First-principles data

the aqueous equilibrium [WO(OH)3(H2O)2] + C2H2O4 ⇌ [WO(C2O4)(OH)(H2O)2] + 2 H2O, ligand, in any protonation state: oxalate by LC-ωPBE-D3(BJ)/SMD//B3LYP-D4 with no outer waters (remark: not checked against measurements, and ωB97M-V/SMD's mean absolute error on binding constants is 9.3 log units) => log10 equilibrium constant (25 °C) 10.7
the aqueous equilibrium [Hf(OH)4(H2O)2] + C6H15NO3 ⇌ [Hf(C6H12NO3)(OH)(H2O)2] + 3 H2O, ligand, in any protonation state: triethanolamine by ωB97M-V/C-PCM//B3LYP-D4 with no outer waters (remark: not checked against measurements, and ωB97M-V/SMD's mean absolute error on binding constants is 9.3 log units) => log10 equilibrium constant (25 °C) 9.8